Calculations on Ga on Zn's site next to Zn on Ga's site in InGaZnO4 (P2/m) (an ordered alloy) with r²SCAN yield an E<sub>bind</sub> for Ga<sub>Zn</sub><sup>+</sup> + Zn<sub>Ga</sub><sup>-</sup> -> (Ga<sub>Zn</sub>–Zn<sub>Ga</sub>)<sup>0</sup> (positive means attraction) of 0.51 eV. With r2SCAN+rVV10, we obtain for a disordered solid solution of Ba<sub>4</sub>GeAsP<sub>3</sub> (P-43n, no. 218) an average Ge–As nearest-neighbor distance of 2.49 Å and an average Ge–P nearest-neighbor distance of 2.37 Å. Calculations on Sb substituting for Se in RuPSe (P2<sub>1</sub>/c, no. 14) (under the most favorable growth conditions for the defect) with r2SCAN with HSE06 band edges (remark: further charges may be stable) yield a defect formation energy ΔH<sub>D</sub>,q (q = -1, E<sub>F</sub> = E<sub>V</sub>) of 1.48 eV. With r²SCAN, we obtain for a (103) slab of Er<sub>2</sub>Mg<sub>2</sub>Ru (I4/mmm, no. 139) (top layer half a plane of Ru, then Er) a direction-averaged surface stress (tensile positive) of 0.3 N/m. Calculations on a (001) slab of MgScRhO<sub>4</sub> (Imma, no. 74) (top layer half a plane of Mg, then Rh<sub>2</sub>O<sub>4</sub>, from the bulk band edges) with HSE06 yield an E<sub>vac</sub> − E<sub>CBM</sub> of 1.95 eV. Calculations on a (001) slab of CsCuBr<sub>3</sub> (C222<sub>1</sub>, no. 20) (top layer CsBr, then Br and, on the other side, top layer Br, then Cu) with r2SCAN+rVV10 yield an average surface energy of 0.29 J/m^2, an E − E<sub>VBM</sub> of occupied surface states of 0.20 eV and a mean direction-averaged surface stress (tensile positive) of 0.1 N/m. With r2SCAN+rVV10, we obtain for a (100) slab of La<sub>4</sub>IrSe<sub>2</sub>S (P2/m, no. 10) (top layer La, then La and IrSe and, on the other side, top layer SeS, then La) an average surface energy of 1.36 J/m^2 and a mean direction-averaged surface stress (tensile positive) of -0.4 N/m. Calculations on H at an interstitial site in RbNbO<sub>3</sub> (P4mm, no. 99) (under the most favorable growth conditions for the defect) with r2SCAN with HSE06 band edges yield a defect formation energy ΔH<sub>D</sub>,q (q = +1, E<sub>F</sub> = E<sub>V</sub>) of -1.52 eV, a defect formation energy ΔH<sub>D</sub>,q (q = 0, E<sub>F</sub> = E<sub>V</sub>) of 1.53 eV and a defect formation energy ΔH<sub>D</sub>,q (q = -1, E<sub>F</sub> = E<sub>V</sub>) of 4.69 eV. With r2SCAN+rVV10 with HSE06 band edges, we obtain for Cl substituting for S in Ta<sub>2</sub>PdS<sub>6</sub> (C2/m, no. 12) (4i site at (0.34, 0, 0.46), under the growth conditions most favorable for the defect) a defect formation energy ΔH<sub>D</sub>,q (q = +1, E<sub>F</sub> = E<sub>V</sub>) of 0.13 eV and a defect formation energy ΔH<sub>D</sub>,q (q = 0, E<sub>F</sub> = E<sub>V</sub>) of 0.42 eV. With HSE06, we obtain for the (101) surface of GeSi3 (P-4m2) (ending in half a plane of Si over GeSi, from the bulk band edges) an E<sub>vac</sub> − E<sub>CBM</sub> of 4.51 eV. Calculations on the vacancy-H pair (V<sub>O</sub>–H<sub>i</sub>) in hexagonal La<sub>2</sub>O<sub>3</sub> with HSE06 (remark: the atom fills the vacancy) yield an E<sub>bind</sub> for Fermi energy at mid-gap (positive means attraction) of 0.32 eV and an E<sub>bind</sub> for neutral defects (positive means attraction) of 2.90 eV. Calculations on a (10-1) slab of Ca<sub>2</sub>CrHfO<sub>6</sub> (P2<sub>1</sub>/c, no. 14) (top layer O, then O and O, from the bulk band edges) with HSE06 yield an E<sub>vac</sub> − E<sub>CBM</sub> of 4.42 eV. With HSE06, we obtain for C substituting for O in CaAs<sub>2</sub>O<sub>6</sub> (P-31m, no. 162) a (4+/2+) transition level above the valence band of 2.41 eV, a (4+/2+) transition level below the conduction band of 3.30 eV, a (2+/+) double donor level above the valence band of 2.98 eV, a (2+/+) double donor level below the conduction band of 2.73 eV, a (+/0) donor level above the valence band of 3.13 eV and a (+/0) donor level below the conduction band of 2.58 eV. Calculations on a (11-20) slab of Er<sub>3</sub>CuSiS<sub>7</sub> (P6<sub>3</sub>, no. 173) (top layer Er (out of ErS), then Er, S (out of ErS) and 2 S, from the bulk band edges) with HSE06 (remark: 4f levels left out) yield an E<sub>vac</sub> − E<sub>CBM</sub> of 1.92 eV. Calculations on a Sb-on-Rh antisite in Ba<sub>4</sub>RhSbO<sub>8</sub> (Cmmm, no. 65) (under the most favorable growth conditions for the defect) with r2SCAN with HSE06 band edges (remark: further charges may be stable) yield a defect formation energy at mid-gap of -0.46 eV. With r2SCAN+rVV10, we obtain for a (001) slab of chalcopyrite In<sub>0.5</sub>Al<sub>0.5</sub>As (top layer half a plane of InAl, then 2 As, from the bulk band edges) an E<sub>vac</sub> − E<sub>CBM</sub> of 3.76 eV.